DFT results

crystal & space group & theory & result \\
\hline
CdBe2Se3 & Cmc21 & r2SCAN+rVV10 & calculated band gap Eg 2.96 eV \\
Ru2Tm3Ge3 & Cmcm, No. 63 & DFT (PBEsol) & average volume per atom 18.8 Å³ per atom \\
MgAg2GeO4 & I-4, No. 82 & DFT (r2SCAN) & heat of formation -1.48 eV atom⁻¹ \\
IrCa2Sr & Cmcm, No. 63 & Ziman's formula (on r2SCAN's electron-phonon coupling, with PBEsol's spin-orbit correction) & d ln ρe-ph/dT at room temperature (r2SCAN, SOC-corrected where applicable) 0.343 % per K \\